DFT results

glassy InGaZnO4, O atom (bonded to 1 In, 2 Ga and 1 Zn at 1.88 to 2.18 Å), defect-free, quenched sample 7 | LAK on r2SCAN geometries (remark: such values missed their lab check; a learned potential made the glass) | oxygen-17 quadrupolar coupling C_Q -3.01 MHz